Simulation summary

ordered Mg0.5Cd0.5S in P-4m2, no. 115, biaxial ε∥ = +1%, (001) plane by PBEsol => unit-cell parameter a 4.114 angstrom, lattice constant c 5.606 angstrom, crystal density 3.516 g/cm³, mean NN distance 2.470 angstrom, shortest bond length from S to its first coordination sphere 2.451 angstrom, longest S–X distance (X = first-shell neighbor) 2.528 angstrom
YScGaN3 in P3m1, -2.25% biaxial strain in the (0001) plane by PBEsol => unit-cell parameter a 3.158 angstrom, lattice constant c 7.777 angstrom, crystal density 6.071 g/cm³, mean NN distance 2.210 angstrom, shortest bond length from Ga to its first coordination sphere 2.153 angstrom, longest Ga–X distance (X = first-shell neighbor) 2.181 angstrom
brucite MgH2O2 in P-3m1, +0.5% uniaxial strain along [11-20] by PBE+D3(BJ) => unit-cell parameter a 3.154 angstrom, lattice constant c 4.581 angstrom, crystal density 2.446 g/cm³, mean NN distance 1.191 angstrom, shortest bond length from O to its first coordination sphere 0.965 angstrom, longest O–X distance (X = first-shell neighbor) 0.965 angstrom; vs expt.: unstrained MgH2O2 (brucite, P-3m1): a = 3.147, c = 4.769 Å (299 K, X-ray diffraction), density 2.39 g/cm³ (from specific gravity)
Li2NaSb in Fm-3m, no. 225 by r2SCAN => unit-cell parameter a 6.802 angstrom, crystal density 3.348 g/cm³, mean NN distance 2.945 angstrom